Computed values

* Fe6CoIr [Cmmm]: r²SCAN + SOC orbital moments (spins along c, Ir) 0.071 μB, orbital moments (spins along b, Co) 0.069 μB, orbital moments (spins along b, Ir) 0.070 μB
* Ti4CrCo10Ge5 [R-3m]: r²SCAN + SOC orbital moments (spins along c, Cr) -0.009 μB, orbital moments (spins along a, Cr) -0.006 μB
* Rh2CrAl [Fm-3m]: r²SCAN + SOC orbital moments (spins along [1 1 −1], Cr) 0.011 μB, orbital moments (spins along [1 −1 0], Cr) 0.024 μB
* La6FeAl2 [P-62m]: r²SCAN + SOC orbital moments (spins along [120], Fe) 0.041 μB, orbital moments (spins along a, Fe) 0.039 μB
* Sc4FeAu3 [P4/mmm]: r²SCAN + SOC orbital moments (spins along c, Fe) 0.063 μB, orbital moments (spins along a, Fe) 0.065 μB
* Fr2MnCl6 [Fm-3m]: r²SCAN + SOC orbital moments (spins along c, Mn) 0.004 μB, orbital moments (spins along a, Mn) 0.004 μB
* Fe2Rh [Cmcm]: r²SCAN + SOC orbital moments (spins along a, Rh) 0.068 μB, orbital moments (spins along b, Rh) 0.064 μB
* Sr2PdIrO6 [C2/m]: r²SCAN + SOC orbital moments (spins along b, Ir) -0.008 μB, orbital moments (spins along [1 0 −0.70], Ir) 0.004 μB
* YCo9Al2 [P4/mbm]: r²SCAN + SOC orbital moments (spins along c, Y) -0.013 μB
* Fe2As3S [Pm]: r²SCAN + SOC orbital moments (spins along [0.40 0 1], S) 0.002 μB, orbital moments (spins along b, S) 0.000 μB
* TiCr2Ni9 [P4/mmm]: r²SCAN + SOC orbital moments (spins along c, Cr) 0.007 μB, orbital moments (spins along [110], Ti) -0.005 μB, orbital moments (spins along [110], Cr) 0.004 μB
* FePd3Pt4 [I4/mmm]: r²SCAN + SOC orbital moments (spins along c, Fe) 0.077 μB, orbital moments (spins along c, Pt) 0.092 μB, orbital moments (spins along a, Fe) 0.076 μB, orbital moments (spins along a, Pt) 0.127 μB
* TiMnCu4Zn2 [P4/mmm]: r²SCAN + SOC orbital moments (spins along c, Mn) 0.007 μB, orbital moments (spins along a, Mn) 0.009 μB
* GaCrF5 [C2/c]: r²SCAN + SOC orbital moments (spins along [−0.03 0 1], Cr) -0.025 μB
* PbVO(PO4) [P-1]: r²SCAN + SOC orbital moments (spins along [3 0 −1], V) -0.044 μB, orbital moments (spins along [0.79 0.53 1], V) -0.040 μB
* Ni5Pt [Amm2]: r²SCAN + SOC orbital moments (spins along c, Pt) 0.087 μB, orbital moments (spins along a, Pt) 0.081 μB
* Cs2NaFeF6 [Fm-3m]: r²SCAN + SOC orbital moments (spins along c, Fe) 0.013 μB, orbital moments (spins along a, Fe) 0.013 μB
* Sr3Ti2VO8 [P-3m1]: r²SCAN + SOC orbital moments (spins along [0.50 1 0.01], V) -0.025 μB
* CoRh4CuGa2 [P4/mmm]: r²SCAN + SOC orbital moments (spins along c, Rh) 0.021 μB, orbital moments (spins along [110], Co) 0.089 μB, orbital moments (spins along [110], Rh) 0.020 μB, orbital moments (spins along [110], Cu) 0.001 μB
* BiMnS2Cl [Pnma]: r²SCAN + SOC orbital moments (spins along [1 0.21 0], Mn) 0.006 μB, orbital moments (spins along [−0.04 1 0], Mn) 0.005 μB
* ScTiCoRh [P4mm]: r²SCAN + SOC orbital moments (spins along a, Rh) 0.011 μB
* Hf2NbMn [P4/mmm]: r²SCAN + SOC orbital moments (spins along c, Hf) -0.013 μB, orbital moments (spins along c, Mn) -0.026 μB, orbital moments (spins along a, Hf) -0.037 μB
* OsCl2F2 [Cmmm]: r²SCAN + SOC orbital moments (spins along c, Os) 0.049 μB, orbital moments (spins along c, F) 0.019 μB, orbital moments (spins along b, Os) 0.014 μB, orbital moments (spins along b, F) 0.020 μB
* Mn4SnS8 [R-3m]: r²SCAN + SOC orbital moments (spins along c, Sn) 0.006 μB, orbital moments (spins along a, Sn) 0.006 μB
* FeOF3 [P-1]: r²SCAN + SOC orbital moments (spins along [−0.10 0 1], Fe) 0.013 μB, orbital moments (spins along [−0.19 1 0.21], Fe) 0.012 μB
* La2CoPt3As4 [P-4m2]: r²SCAN + SOC orbital moments (spins along c, La) -0.006 μB, orbital moments (spins along a, La) -0.006 μB, orbital moments (spins along a, Co) 0.045 μB
* TlCuCrS3 [P21/m]: r²SCAN + SOC orbital moments (spins along [403], Tl) 0.004 μB, orbital moments (spins along [403], Cu) 0.014 μB, orbital moments (spins along [403], Cr) -0.021 μB, orbital moments (spins along b, Tl) 0.004 μB, orbital moments (spins along b, Cu) 0.018 μB, orbital moments (spins along b, Cr) -0.020 μB
* Sr2MnPt3Ge4 [P-4m2]: r²SCAN + SOC orbital moments (spins along c, Mn) 0.007 μB, orbital moments (spins along a, Mn) 0.007 μB
* TaNi12Ga3 [P4/mmm]: r²SCAN + SOC orbital moments (spins along c, Ta) -0.002 μB, orbital moments (spins along a, Ta) -0.001 μB
* MnPd2 [Pnma]: r²SCAN + SOC orbital moments (spins along b, Mn) 0.015 μB, orbital moments (spins along a, Mn) 0.014 μB
* CrTiTe4 [C2/m]: r²SCAN + SOC orbital moments (spins along b, Cr) 0.031 μB, orbital moments (spins along b, Ti) 0.011 μB, orbital moments (spins along [−0.63 0 1], Cr) 0.035 μB, orbital moments (spins along [−0.63 0 1], Ti) 0.010 μB
* Co2ZnGa [P4/mmm]: r²SCAN + SOC orbital moments (spins along b, Co) 0.054 μB